Computed values

* glassy InGaZnO4, In atom (bonded to 6 O; 3.71 Å from the defect) at an O vacancy holding one H (charge +1; as H on metal; the missing O was bonded to 3 In and 1 Ga; nearest metals Ga at 1.9 Å, In at 2.2 Å, In at 2.4 Å, In at 2.6 Å and Ga at 3.6 Å): r2SCAN (remark: such values missed their lab check, which had only other elements; a learned potential made the glass) quadrupole coupling C_Q of ¹¹⁵In 165 MHz, field-gradient asymmetry η 0.34